DFT results

Task: estimate the r²SCAN result for 3C-SiC (F-43m) with Bi on 3.7% of the Si sites (1.8×10²¹ cm⁻³) (periodic array of neutral dopants, at the undoped r2SCAN lattice, no spin-orbit coupling) (remark: not checked against measurements).
Answer: rigid-band Fermi level above the CBM of the pristine host at the same electron density 0.711 eV and rigid-band density of states at the Fermi level of the undoped host at the same electron concentration 4.3e+21 per eV per cm³

Q: What does TASK on r²SCAN geometries give for monoclinic β-Ga₂O₃ (C2/m) with 8.33% of the Ga atoms replaced by Ge (3.2×10²¹ cm⁻³) (periodic supercell, dopant charge state q = 0, site next to 4 O, undoped r2SCAN cell parameters, site point group m, SOC not included) (remark: not checked against measurements; another form is close in energy, and other methods may prefer it)?
A: The rigid-band Fermi level above the CBM of the pristine host at the same electron density is 1.813 eV and the rigid-band density of states at the Fermi level of the undoped host at the same electron concentration is 3.6e+21 per eV per cm³.

Q: What does HSE06 on r²SCAN geometries give for InGaZnO₄:Sb (R3m, 25% substitution on the Zn site, [Sb] = 3.1×10²¹ cm⁻³) (crystalline, separate Ga and Zn layers, periodic dopants (q = 0, site sym. m), undoped r2SCAN cell, w/o SOC) (remark: not checked against measurements)?
A: The EF relative to the CB edge (undoped host, equal number of excess electrons, jellium countercharge) is 2.116 eV.

Q: What does HSE06 on r²SCAN geometries give for InGaZnO₄:Y (R3m, 25% substitution on the Zn site, [Y] = 3.1×10²¹ cm⁻³) (crystal with separate Ga and Zn layers, neutral dopants in a periodic supercell, undoped r2SCAN lattice parameters, without SOC) (remark: not checked against measurements)?
A: The rigid-band Fermi level above the CBM of the pristine host at the same electron density is 2.006 eV and the rigid-band density of states at the Fermi level of the undoped host at the same electron concentration is 3.2e+21 per eV per cm³.

Q: What does HSE06 on r²SCAN geometries give for β-Ga2O3 (C2/m) with F on 5.56% of the O sites (3.2×10²¹ cm⁻³) (periodic array of neutral dopants, site beside 3 Ga (1 of them tetrahedral), at the undoped r2SCAN lattice, site symmetry m, no spin-orbit coupling) (remark: not checked against measurements; another form is close in energy, and other methods may prefer it)?
A: The Fermi energy measured from the bottom of the conduction band is 1.969 eV.

Task: estimate the TASK on r²SCAN geometries result for Sn-doped InGaZnO₄ (R3m, 6.25% of Ga sites, 7.7×10²⁰ cm⁻³) (crystal with separate Ga and Zn layers, neutral dopants in a periodic supercell, undoped r2SCAN lattice parameters, without SOC) (remark: not checked against measurements).
Answer: rigid-band Fermi level above the CBM of the pristine host at the same electron density 0.918 eV and rigid-band density of states at the Fermi level of the undoped host at the same electron concentration 1.5e+21 per eV per cm³

Task: estimate the r²SCAN result for Zr-doped InGaZnO₄ (R3m, 6.25% of Zn sites, 7.7×10²⁰ cm⁻³) (crystal with separate Ga and Zn layers, neutral dopants in a periodic supercell, undoped r2SCAN lattice parameters, without SOC) (remark: not checked against measurements).
Answer: EF relative to the CB edge (undoped host, equal number of excess electrons, jellium countercharge) 1.423 eV

Q: What does LAK on r²SCAN geometries give for F-43m SiGe containing 3.7×10²⁰ cm⁻³ of Bi_Si defects (1.56% of Si sites) (non-SOC calculation, ordered alloy host at its undoped r2SCAN lattice constants, periodic neutral impurity array) (remark: not checked against measurements)?
A: The rigid-band Fermi level above the CBM of the pristine host at the same electron density is 0.145 eV and the rigid-band density of states at the Fermi level of the undoped host at the same electron concentration is 3.9e+21 per eV per cm³.

Task: estimate the TASK on r²SCAN geometries result for Ge (Fd-3m) doped with 0.463 at.% substitutional P (2.0×10²⁰ cm⁻³) (periodic arrangement of neutral dopant atoms, undoped bulk r2SCAN cell dimensions, without spin-orbit coupling, E_CBM evaluated at L) (remark: not checked against measurements; the sampled k-points may miss some valleys).
Answer: EF relative to the CB edge (undoped host, equal number of excess electrons, jellium countercharge) 0.200 eV

Task: estimate the LAK on r²SCAN geometries result for 3C-SiC (F-43m) with Te on 3.12% of the C sites (1.5×10²¹ cm⁻³) (periodic array of neutral dopants, at the undoped r2SCAN lattice, no spin-orbit coupling) (remark: not checked against measurements).
Answer: EF relative to the CB edge (undoped host, equal number of excess electrons, jellium countercharge) 0.952 eV

Q: What does HSE06 on r²SCAN geometries give for sulfur-doped P6₃mc GaN with 2.08% substitution on the nitrogen sublattice (9.2×10²⁰ dopant atoms/cm³) (without spin-orbit coupling, periodic arrangement of neutral dopant atoms, undoped bulk r2SCAN cell dimensions) (remark: not checked against measurements)?
A: The rigid-band Fermi level above the CBM of the pristine host at the same electron density is 1.159 eV and the rigid-band density of states at the Fermi level of the undoped host at the same electron concentration is 1.6e+21 per eV per cm³.

Q: What does r²SCAN give for InGaZnO₄:Sn (R3m, 25% substitution on the In site, [Sn] = 3.1×10²¹ cm⁻³) (crystal with separate Ga and Zn layers, neutral dopants in a periodic supercell, undoped r2SCAN lattice parameters, without SOC) (remark: not checked against measurements; the Fermi level is uncertain)?
A: The Fermi energy measured from the bottom of the conduction band is 1.986 eV.

Task: estimate the HSE06 on r²SCAN geometries result for Si-doped In₂O₃ (Ia-3, 9.5×10²⁰ cm⁻³, 3.12% of In sites substituted) (neutral impurity under periodic boundary conditions, site surrounded by 6 O, site-symmetry group -3, cell held at the undoped r2SCAN lattice, without spin-orbit coupling) (remark: not checked against measurements; another form is close in energy, and other methods may prefer it).
Answer: rigid-band Fermi level above the CBM of the pristine host at the same electron density 1.201 eV and rigid-band density of states at the Fermi level of the undoped host at the same electron concentration 1.5e+21 per eV per cm³

Task: estimate the TASK on r²SCAN geometries result for Si₃Ge:Bi (P-4m2, 4.17% of Si sites, [Bi] = 1.5×10²¹ cm⁻³) (ordered alloy, periodic array of neutral dopants, site beside 2 Si and 2 Ge, at the undoped r2SCAN lattice, site symmetry mm2, no spin-orbit coupling) (remark: not checked against measurements; another form is close in energy, and other methods may prefer it; the sampled k-points may miss some valleys).
Answer: Fermi energy measured from the bottom of the conduction band 0.507 eV

Task: estimate the HSE06 on r²SCAN geometries result for Ge (Fd-3m) with P on 1.56% of the Ge sites (6.8×10²⁰ cm⁻³) (periodic array of neutral dopants, at the undoped r2SCAN lattice, no spin-orbit coupling, conduction band edge taken at L) (remark: not checked against measurements; the sampled k-points may miss some valleys).
Answer: EF relative to the CB edge (undoped host, equal number of excess electrons, jellium countercharge) 0.406 eV

Q: What does r²SCAN give for Si₃Ge:Te (P-4m2, [Te] = 7.5×10²⁰ cm⁻³, 6.25% of Ge sites) (non-SOC calculation, ordered alloy host at its undoped r2SCAN lattice constants, periodic neutral impurity array) (remark: not checked against measurements)?
A: The rigid-band Fermi level above the CBM of the pristine host at the same electron density is 0.539 eV and the rigid-band density of states at the Fermi level of the undoped host at the same electron concentration is 7e+21 per eV per cm³.

Task: estimate the r²SCAN result for C2/m β-Ga₂O₃ with 2.5% Ce substitution on the Ga sublattice (9.5×10²⁰ dopants/cm³) (ordered array of neutral impurities, 6 nearest-neighbor O, pure host's r2SCAN lattice, spin-orbit coupling neglected) (remark: not checked against measurements; dopant states pin the Fermi level, so the carrier count is an estimate).
Answer: Fermi energy measured from the bottom of the conduction band 0.519 eV

Task: estimate the TASK on r²SCAN geometries result for Si₃Ge:As (P-4m2, [As] = 2.5×10²⁰ cm⁻³, 0.694% of Si sites) (ordered alloy, periodic array of neutral dopants, site beside 2 Si and 2 Ge, at the undoped r2SCAN lattice, site symmetry mm2, no spin-orbit coupling) (remark: not checked against measurements; another form is close in energy, and other methods may prefer it).
Answer: rigid-band Fermi level above the CBM of the pristine host at the same electron density 0.297 eV and rigid-band density of states at the Fermi level of the undoped host at the same electron concentration 2.2e+21 per eV per cm³

Q: What does LAK on r²SCAN geometries give for ZnO (P63mc) with Sc on 6.25% of the Zn sites (2.6×10²¹ cm⁻³) (periodic array of neutral dopants, at the undoped r2SCAN lattice, no spin-orbit coupling) (remark: not checked against measurements)?
A: The EF relative to the CB edge (undoped host, equal number of excess electrons, jellium countercharge) is 1.746 eV.

Q: What does HSE06 on r²SCAN geometries give for Bi-doped 3C-SiC (F-43m) with 3.12% of the Si sites substituted (1.5×10²¹ cm⁻³) (without spin-orbit coupling, periodic arrangement of neutral dopant atoms, undoped bulk r2SCAN cell dimensions) (remark: not checked against measurements)?
A: The EF relative to the CB edge (undoped host, equal number of excess electrons, jellium countercharge) is 0.668 eV.

Q: What does LAK on r²SCAN geometries give for GaN (P63mc) with Te on 2.08% of the N sites (9.2×10²⁰ cm⁻³) (periodic array of neutral dopants, at the undoped r2SCAN lattice, no spin-orbit coupling) (remark: not checked against measurements)?
A: The rigid-band Fermi level above the CBM of the pristine host at the same electron density is 1.134 eV and the rigid-band density of states at the Fermi level of the undoped host at the same electron concentration is 1.7e+21 per eV per cm³.

Task: estimate the HSE06 on r²SCAN geometries result for InAs:Te (F-43m, [Te] = 1.1×10²¹ cm⁻³, 6.25% of the As sublattice) (neutral dopant repeated periodically, cell clamped at the dopant-free r2SCAN+rVV10 lattice, SO coupling ignored) (remark: not checked against measurements).
Answer: rigid-band Fermi level above the CBM of the pristine host at the same electron density 1.501 eV and rigid-band density of states at the Fermi level of the undoped host at the same electron concentration 5e+21 per eV per cm³

Task: estimate the LAK on r²SCAN geometries result for 4H-SiC (space group P6₃mc) in which P replaces 2.08% of the Si atoms (1.0×10²¹ cm⁻³) (charge-neutral periodic doping, quasicubic site bonded to 4 carbon atoms, cell fixed to the undoped r2SCAN lattice, dopant site symmetry 3m, no spin-orbit interaction) (remark: not checked against measurements; another form is close in energy, and other methods may prefer it).
Answer: EF relative to the CB edge (undoped host, equal number of excess electrons, jellium countercharge) 0.326 eV

Task: estimate the TASK on r²SCAN geometries result for 4H-SiC (space group P6₃mc) in which As replaces 2.08% of the Si atoms (1.0×10²¹ cm⁻³) (charge-neutral periodic doping, quasicubic site bonded to 4 carbon atoms, cell fixed to the undoped r2SCAN lattice, dopant site symmetry 3m, no spin-orbit interaction) (remark: not checked against measurements; another form is close in energy, and other methods may prefer it).
Answer: EF relative to the CB edge (undoped host, equal number of excess electrons, jellium countercharge) 0.382 eV

Q: What does TASK on r²SCAN geometries give for InGaZnO4 (R3m) with Sb on 11.1% of the Zn sites (1.4×10²¹ cm⁻³) (crystal with Ga and Zn in separate layers, periodic array of neutral dopants, at the undoped r2SCAN lattice, no spin-orbit coupling) (remark: not checked against measurements)?
A: The Fermi energy measured from the bottom of the conduction band is 0.915 eV.

Q: What does TASK on r²SCAN geometries give for InAs (F-43m) with Sn on 3.12% of the In sites (5.6×10²⁰ cm⁻³) (periodic array of neutral dopants, at the undoped r2SCAN+rVV10 lattice, no spin-orbit coupling) (remark: not checked against measurements; the sampled k-points may miss some valleys)?
A: The EF relative to the CB edge (undoped host, equal number of excess electrons, jellium countercharge) is 1.258 eV.

Q: What does TASK on r²SCAN geometries give for In₂O₃ (space group Ia-3) with 6.25% of the In atoms replaced by Ge (1.9×10²¹ cm⁻³) (neutral impurity under periodic boundary conditions, site surrounded by 6 O, site-symmetry group -3, cell held at the undoped r2SCAN lattice, without spin-orbit coupling) (remark: not checked against measurements; another form is close in energy, and other methods may prefer it)?
A: The EF relative to the CB edge (undoped host, equal number of excess electrons, jellium countercharge) is 1.611 eV.

Task: estimate the r²SCAN result for InGaZnO₄:Si (R3m, 25% substitution on the Zn site, [Si] = 3.1×10²¹ cm⁻³) (crystal with separate Ga and Zn layers, neutral dopants in a periodic supercell, undoped r2SCAN lattice parameters, without SOC) (remark: not checked against measurements).
Answer: rigid-band Fermi level above the CBM of the pristine host at the same electron density 2.683 eV and rigid-band density of states at the Fermi level of the undoped host at the same electron concentration 5.6e+21 per eV per cm³

Task: estimate the HSE06 on r²SCAN geometries result for Sb-doped 3C-SiC (F-43m) with 3.7% of the Si sites substituted (1.8×10²¹ cm⁻³) (without spin-orbit coupling, periodic arrangement of neutral dopant atoms, undoped bulk r2SCAN cell dimensions) (remark: not checked against measurements).
Answer: Fermi energy measured from the bottom of the conduction band 0.741 eV

Q: What does LAK on r²SCAN geometries give for Si₃Ge:Sb (P-4m2, 4.17% of Si sites, [Sb] = 1.5×10²¹ cm⁻³) (ordered alloy, periodic array of neutral dopants, site beside 2 Si and 2 Ge, at the undoped r2SCAN lattice, site symmetry mm2, no spin-orbit coupling) (remark: not checked against measurements; another form is close in energy, and other methods may prefer it; the sampled k-points may miss some valleys)?
A: The EF relative to the CB edge (undoped host, equal number of excess electrons, jellium countercharge) is 0.492 eV.

Q: What does r²SCAN give for SnO₂:F (P42/mnm, 2.08% of the O sublattice, [F] = 1.1×10²¹ cm⁻³) (without spin-orbit coupling, periodic arrangement of neutral dopant atoms, undoped bulk r2SCAN cell dimensions) (remark: not checked against measurements)?
A: The EF relative to the CB edge (undoped host, equal number of excess electrons, jellium countercharge) is 1.297 eV.

Task: estimate the HSE06 on r²SCAN geometries result for N-doped 3C-SiC (F-43m) with 6.25% of the C sites substituted (3.0×10²¹ cm⁻³) (without spin-orbit coupling, periodic arrangement of neutral dopant atoms, undoped bulk r2SCAN cell dimensions) (remark: not checked against measurements; the Fermi level is uncertain).
Answer: Fermi energy measured from the bottom of the conduction band 0.992 eV